Calculated properties

r²SCAN0 predicts that Ca₆SiGeO₂ (Imm2) has an alloy formation enthalpy from the Imma parent compounds Ca₃SiO and Ca₃GeO of 0.019 meV atom⁻¹.